DFT results

At the r2SCAN-D4//PBE0-D3(BJ) level, the gas-phase reaction CF3CHO → CF3 + HCO (remark: not checked against measurements) shows a molar enthalpy of reaction at 298 K of 317.7 kJ/mol. At the optB88-vdW//PBE0-D3(BJ) level, the gas-phase reaction Al(EtCp)(CH3)2 → Al(EtCp) + C2H6 (remark: not checked against measurements) shows a molar enthalpy of reaction at 298 K of 44.1 kJ/mol. At the PW6B95-D3(BJ)//ωB97X-D3(BJ) level, the metathesis reaction MoCl5 + Zn(C2H5)2 → Mo(C2H5)Cl4 + Zn(C2H5)Cl in the gas phase (remark: not checked against measurements) shows an enthalpy change from reactants to products at 298 K of -104.0 kJ/mol. According to PBE0-D3(BJ), the gas-phase reaction Zr(NEt2)(OMe)3 → ZrH(OMe)3 + EtN=CHMe (remark: not checked against measurements) has a reaction enthalpy change, ΔH_rxn (298 K) of 176.5 kJ/mol and a ΔS of reaction at T = 298 K and p = 1 bar of 177 J/(mol K).